DFT results

Compound	Space group	System	Functional	⟨d_NN⟩ [Å]	Separation of the film's two opposite outermost atomic planes [Å]	min. internuclear distance [Å]
hexagonal LaBr₃	#176	(0001) surface, 20.0-Å-thick slab	HSE06 hybrid DFT	3.033	18.51	2.931
NaMg₂AlSe₄ (sodium magnesium aluminum selenide)	#121	(100) surface, 12.6-Å-thick slab	HSE06 hybrid DFT	2.478	12.29	2.328
Ga₆P₂As₃Sb	#8	(010) surface, 12.0-Å-thick slab	HSE06 hybrid DFT	2.396	10.68	2.296
Ti2VSi2Ge	Cmmm	(100) surface, 10.6 Å film	r2SCAN meta-GGA	2.517	9.645	2.400
CaLa5Au6	Immm	(001) surface, 15.7 Å film	r2SCAN meta-GGA	3.098	13.48	3.064
Zr-Ti-Co compound ZrTi₄Co	#123	(101) surface, 11.4-Å-thick slab	r2SCAN meta-GGA	2.674	10.44	2.376
Sn₂Pb₃Se₂Te₃	#160	(112̄0) surface, 4.4-Å-thick slab	HSE06 hybrid DFT	2.866	2.124	2.745
Y-Ti compound Y₈Ti	#139	(100) surface, 10.4-Å-thick slab	r2SCAN meta-GGA	3.365	8.739	3.288